formula	space group	case	method	result
Y6ZnAg	I4/mmm	-	DFT-LDA	density of states within about 0.4 eV of the Fermi level 1.377 states/eV per atom
Ti6Nb2VZn3	Cmmm	under biaxial strain of +2.4% in the (001) plane, other dimensions fixed	HISS	density of states within about 0.4 eV of the Fermi level 0.829 states/eV per atom; energy relative to the unstrained cell 15.98 meV/atom; mean in-plane stress, positive in tension 6.246 GPa
GaSb	Pa-3	-	MS-PBEl	density of states within about 0.4 eV of the Fermi level 0.187 states/eV per atom
LaLuCo2Si2	Imma	-1.2% [100] uniaxial strain	GGA-PBEsol	density of states within about 0.4 eV of the Fermi level 0.617 states/eV per atom; energy relative to the unstrained cell 0.499 meV/atom